Computed values

lone niobium atom on a free-standing one-layer 1H-MoTe₂ membrane with one missing Te atom in the top face; r²SCAN+rVV10 (remark: not checked against measurements; the top is a crossing of two electronic states; assumes that the spin changes freely; leaving the opening costs more); penetration barrier through the sheet from the most stable site: 3.80 eV